O substituting for S in In2GeSTe2 (I4mm) (1 in 5) was studied in rMS-RPBEl, where its DOS within ~0.4 eV of EF equals 0.317 states/eV per atom.